Compound; Symmetry; Case; Method; Calculated bandgap [eV]
Ga4AlP5; R3m; (11-20) surface, 3.9 Å film; r2SCAN; 2.3